Co substituting for Ti at the (113) twin boundary in C54 TiSi2, one solute atom per 0.72 nm², with a the shortest axis and c the longest / DFT-r2SCAN (remark: not checked against measurements) / segregation energy from a substitutional site in bulk TiSi2 (negative if bound) (most stable site): -1.83 eV
substitutional Si_Ti at the coincidence-site interface of C54-structure TiSi2(001) with wurtzite-structure AlN(000-1) terminated by N, substituting for Ti 3.0 Å from the interface plane, one antisite atom per 0.79 nm², matched at 4:9 surface cells, rotated by 0.1°, AlN strained by 2.5% and 1.9%, with a the shortest axis and c the longest / DFT-r2SCAN (remark: not checked against measurements; an idealized interface, with no sites tried inside the AlN) / segregation energy from a substitutional site in bulk TiSi2 (negative if bound): -1.87 eV
Ru substituting for Ti at the coincidence interface of C54 TiSi2(001) with Ru(0001), area per solute atom 0.79 nm², surface unit cell ratio 1:3, rotation angle 29.9°, Ru strain 2% and 1.4%, axis convention a < b < c / DFT-PBEsol (remark: not checked against measurements; an idealized interface, with no sites tried inside the Ru) / segregation energy from a substitutional site in bulk TiSi2 (negative if bound) (most stable site): -0.32 eV
Ta-for-Ti substitutional defect at the coincidence heterointerface between C54 TiSi2(001) and Si-terminated 3C-SiC(111), Ti-site substitution at 3.4 Å from the interface plane, 0.59 nm² of interface per solute atom, supercell of 3:7 surface unit cells, rotated 10.7°, strain on SiC 1.6% and 1%, cell setting with a shortest and c longest / DFT-r2SCAN (remark: not checked against measurements; an idealized interface, with no sites tried inside the SiC) / segregation energy from a substitutional site in bulk TiSi2 (negative if bound): 0.23 eV
Si→Cl substitution at the coincident-site-lattice interface of C54 TiSi2(001) and body-centered cubic Ta(110), substituting for Si 0.7 Å from the interface plane, one solute atom per 1.18 nm², matched at 6:15 surface cells, rotated by 10.7°, Ta strained by 1.6% and 0.2%, with a the shortest axis and c the longest / DFT-r2SCAN (remark: not checked against measurements; an idealized interface, with no sites tried inside the Ta) / segregation energy from a substitutional site in bulk TiSi2 (negative if bound): -0.40 eV
Mn replacing Ti at the bilayer graphene/C54 TiSi2(001) coincidence interface, area per solute 0.59 nm², surface cells matched 1:4, θ = 0.1°, ε_graphene = -2.8% and -3.4%, a < b < c convention / rev-vdW-DF2 (remark: not checked against measurements; an idealized interface, with no sites tried inside the graphene) / segregation energy from a substitutional site in bulk TiSi2 (negative if bound) (most stable site): -0.40 eV
P-for-Si substitutional defect at the coincidence heterointerface between C54 TiSi2(001) and N-terminated TiN(111), interfacial area of 1.38 nm² per solute, 7:19 surface-cell matching, rotated 4.2°, strains of -3.1% and -3.6% applied to TiN, a the shortest and c the longest lattice axis / DFT-PBEsol (remark: not checked against measurements; an idealized interface, with no sites tried inside the TiN; may depend strongly on the coverage) / segregation energy from a substitutional site in bulk TiSi2 (negative if bound) (most stable site): 0.11 eV